Calculated properties

Within r²SCAN, the (112) surface of Ni2O(PO4) (space group I4_1/amd, No. 141) is found to have a workfunction of 7.13 eV.

Within r²SCAN, the (021) surface of Er2FeCo2 (space group Cmce) is found to have a workfunction of 2.86 eV.

The (110) surface of ZrRh2Cd (space group Fm-3m) was studied in r²SCAN, where its workfunction equals 4.28 eV.

Within r2SCAN+rVV10, the (132) surface of ScCuIn2 (space group Cmcm, No. 63) is found to have a workfunction of 4.24 eV.

Within r²SCAN, the (0001) surface of HfCu2P2 (space group P-3m1, No. 164) is found to have a workfunction of 4.40 eV.

The (103) surface of NbAuAl2 (space group P4/mmm, No. 123) was studied in r²SCAN, where its workfunction equals 4.64 eV.

The (001) surface of La5InSe4 (space group I4/m, No. 87) was studied in r2SCAN+rVV10, where its workfunction equals 2.82 eV.

Within r²SCAN, the (110) surface of Sc2OsIr (space group Fm-3m) is found to have a workfunction of 4.21 eV.

Within r2SCAN+rVV10, the (150) surface of SrPtSi2 (space group Cmcm, No. 63) is found to have a workfunction of 3.80 eV.

The (311) surface of Pd3S4 (space group Fd-3m, No. 227) was studied in r²SCAN, where its workfunction equals 5.69 eV.

The (103) surface of ThIr2Si2 (space group I4/mmm, No. 139) was studied in r²SCAN, where its workfunction equals 4.01 eV.

The (0001) surface of La2N (space group R-3m) was studied in PBEsol, where its workfunction equals 3.42 eV.

Within r²SCAN, the (111) surface of NdPd3S4 (space group Pm-3n) is found to have a workfunction of 4.53 eV.

The (001) surface of BaBi3 (space group C2/m, No. 12) was studied in r²SCAN, where its workfunction equals 2.84 eV.

Within r²SCAN, the (114) surface of La3Cu4Sb4 (space group Immm) is found to have a workfunction of 3.60 eV.

The (103) surface of Hf4RuCu (space group P4/mmm, No. 123) was studied in r²SCAN, where its workfunction equals 4.21 eV.

Within r2SCAN+rVV10, the (112) surface of TaReSi (space group Pnma) is found to have a workfunction of 4.62 eV.

The (11-22) surface of BiCo2O6 (space group P-31m, No. 162) was studied in r²SCAN, where its workfunction equals 6.17 eV.

The (105) surface of Sc5Sb4Se (space group Immm) was studied in r2SCAN+rVV10, where its workfunction equals 3.99 eV.

Within r²SCAN, the (31-1) surface of BaMg6Si2 (space group C2/m) is found to have a workfunction of 3.32 eV.

Within r²SCAN, the (101) surface of Mn3Al2B2 (space group Cmmm, No. 65) is found to have a workfunction of 4.65 eV.

Within r²SCAN, the (100) surface of Mn6Co5Ge (space group Cmmm) is found to have a workfunction of 4.39 eV.

Within PBEsol, the (10-11) surface of ZrRuSi (space group P-62m, No. 189) is found to have a workfunction of 3.71 eV.

Within r²SCAN, the (100) surface of Pr3Si2 (space group P4/mbm, No. 127) is found to have a workfunction of 2.77 eV.